* Ag3 Ge1 Pd6 [No. 11], (311̄) slab: RPBE adsorption energy of intact O₂ (RPBE) -0.36 eV
* Ag4 Ge4 Sr3 [No. 71], (114) slab: RPBE adsorption energy of intact O₂ (RPBE) -2.44 eV
* Pd1 Sb1 Zr1 [No. 62], (210) slab: RPBE adsorption energy of intact O₂ (RPBE) -2.90 eV
* ErPdGa [Pnma], (101) surface: RPBE adsorption energy of intact O₂ (RPBE) -3.68 eV
* half-Heusler MgCuBi [No. 216], (110) slab: RPBE adsorption energy of intact O₂ (RPBE) -2.24 eV
* Mn1 Pd2 [No. 62], (210) slab: RPBE adsorption energy of intact O₂ (RPBE) -0.82 eV
* Pd2 Sb1 Sn1 [No. 187], (101̄0) slab: RPBE adsorption energy of intact O₂ (RPBE) -0.64 eV
* MgAg6Zn6 [R-3], (13-41) surface: RPBE adsorption energy of intact O₂ (RPBE) -1.33 eV
* Ir2 Mn1 [No. 65], (311) slab: RPBE adsorption energy of intact O₂ (RPBE) -1.00 eV